formula	space group	theory	result
Zn2Hg4SSe5	P3m1, #156	HSE06 hybrid DFT	calculated VBM–CBM gap 0.28 eV
Sr3CaCd4O8	Pm	r2SCAN meta-GGA	⟨d_NN⟩ (Cd site, 4-fold coordination) 2.260 Å